An oxygen monovacancy in a-Si$_{0.3333}$O$_{0.6667}$ was studied in HSE (remark: this method missed its lab check; a learned potential made the glass; HSE06 spreads holes too much in silica), where its σ of the vertical level E − E$_V$ over sites, q = +2 → +1 equals 0.45 eV, its σ of the vertical level E − E$_V$ over sites, q = +1 → 0 equals 1.42 eV, its σ of the vertical level E − E$_V$ over sites, q = -1 → 0 equals 0.80 eV and its σ of the vertical level E − E$_V$ over sites, q = -2 → -1 equals 0.82 eV.